Computed values

crystal; symmetry; case; functional; remark; result; measured
YOs2Al2B; P4/mmm; -; optB88-vdW; -; lowest zone-center optical phonon frequency (negative if imaginary) 57.27 cm⁻¹; -
NiCoGa₂; No. 123; -; PET-OMat-S (machine-learned potential); without LO-TO splitting; highest-frequency Γ mode without LO–TO splitting 228 cm⁻¹; -
PdSnF₆; No. 166; -; PBEsol; without LO-TO splitting; highest-frequency Γ mode without LO–TO splitting 560 cm⁻¹; -
Li2InGaS3Se; P1; -; LDA; -; formation energy -1.0 eV atom⁻¹; -
β-TaNO; No. 14; -2% biaxial strain in the (001) plane; r2SCAN; -; "strain energy per atom 16.06 meV per atom; average of the two in-plane principal stresses (tension taken as positive) -12.36 GPa"; -
Sr₂Hf₃S₈; No. 12; at 2 GPa; PBEsol; -; "lowest zone-center optical phonon frequency (negative if imaginary) 58.67 cm⁻¹; mean electronic dielectric constant ε_∞ 6.868; mean long-wavelength refractive index 2.621"; -
ScCo2Sn; Fm-3m; -; HSE06; doubtful; lowest zone-center optical phonon frequency (negative if imaginary) 152.8 cm⁻¹; -
Mg₅ZnO₆; No. 187; at 8 GPa; PBEsol; -; computed smallest valence-to-conduction band gap at the same k-point 2.997 eV; -
Au₂GaSb; No. 160; -; rev-vdW-DF2; -; formation energy -0.1 eV atom⁻¹; -
BaCuAgO₂; No. 15; -; HSE06; -; computed bandgap energy 3.1 eV; -
Zr₃VO; No. 221; -; rSCAN; -; density of states within about 0.2 eV of the Fermi energy 0.714 states/eV per atom; -
NaLiSrBr₄; No. 8; at 2 GPa; r2SCAN+rVV10; -; computed smallest valence-to-conduction band gap at the same k-point 4.994 eV; -
Zr2S; Cmcm; -; r2SCAN; -; computed bandgap energy 0.0 eV; -
Ti4Bi2Sb5As; Amm2; -; PET-OMat-S (machine-learned potential); -; lowest zone-center optical phonon frequency (negative if imaginary) 63.34 cm⁻¹; -
Co₄HfZrSi₄; No. 65; -; HSE06; -; formation energy -0.6 eV atom⁻¹; -
HfTi₃Si₂C₆; No. 156; -; PBEsol; -; lowest zone-center optical phonon frequency (negative if imaginary) 29.69 cm⁻¹; -
VW; No. 227; -; HISS+SOC; without LO-TO splitting; highest-frequency Γ mode without LO–TO splitting 292 cm⁻¹; -
Mg₂ZnO₃; No. 139; -; evGW0@PBEsol; -; computed smallest valence-to-conduction band gap at the same k-point 5.641 eV; -
CaCoSn; P4/nmm; -; SevenNet-l3i5 (machine-learned potential); -; K_0 48 GPa; -
Ga₆N₂P₂BiSb; No. 1; -; SG4; -; formation energy -0.1 eV atom⁻¹; -
Ni₃Au₃Ag₂; No. 42; -; HISS; doubtful: the cell isn't fully relaxed; "density of states within about 0.4 eV of the Fermi energy 0.285 states/eV per atom; electron spin polarization in an energy window around E_F 0.14 %; maximum local spin moment 1.005 μ_B; formation energy referenced to the Pmm2 phases of Au₃Ag and Ni₃Ag 48.44 meV per atom"; -
Ra₃SrSe₄; No. 65; -; TASK; doubtful; CBM effective mass 0.45 m_e; -
AlB₂P₃; No. 156; on the lattice of AlB2As3; HSE06; -; computed smallest valence-to-conduction band gap at the same k-point 2.145 eV; -
MgIr₂In; No. 123; -; r2SCAN; -; "density of states within about 0.2 eV of the Fermi energy 0.269 states/eV per atom; mean carrier speed at the Fermi energy 9.095 10⁵ m/s; ħω_p (directional average) 6.428 eV; ħω_p,ab 6.392 eV; c-axis Drude plasma frequency 6.501 eV; ρ_0λ averaged over transport directions 11.69 10⁻¹⁶ Ω m²"; -
zinc-blende cadmium monoxide; -; at 9 GPa; r2SCAN; -; "a-axis lattice constant 4.975 Å; D_calc 6.928 g/cm³; average nearest-neighbor distance 2.154 Å; shortest bond length from Cd to its first coordination sphere 2.154 Å; maximum distance from Cd to its first-shell neighbors 2.154 Å; relative volume change -6.861 %"; CdO (cubic, Fm-3m) at ambient pressure: density 8.192 g/cm³
In₂GeS; No. 166; on the lattice of In2SiS; HSE06; -; computed bandgap energy 0.0 eV; -
Pb3SrNb2O9; P-3m1; -; HSE06; -; volume 16 Å3/atom; -
Ta₃NbCr₈; No. 115; -; PBEsol; -; computed bandgap energy 0.0 eV; -
TaPdS₂; No. 187; on the lattice of VPdS2; PBEsol; -; "average nearest-neighbor distance 2.218 Å; average Ta-site bond length (6 nearest neighbors) 2.368 Å"; -
Ti₂MoAlC₂; No. 156; -; MACE-MPA-0 (machine-learned potential); -; "Voigt–Reuss–Hill shear modulus 111.8 GPa; Young's modulus E in the Hill approximation 275.5 GPa; stiffness matrix element C11 364.1 GPa; stiffness matrix element C12 124.4 GPa; stiffness matrix element C13 87.23 GPa; stiffness matrix element C33 251.3 GPa"; -
Mg₅CdTe₆; No. 157; -; PET-OMAD-S (machine-learned potential); -; volume 33 Å3/atom; -
HfPdAgGa; No. 216; -; r2SCAN; -; lowest zone-center optical phonon frequency (negative if imaginary) 104.5 cm⁻¹; -